Calculated properties

Crystal	Space group	Functional	CBM effective mass [m_e]
Zn2SiTe4	I-42m	r²SCAN	0.58
copper(I) nitrate (CuNO3)	R-3c	GGA-PBEsol	1.39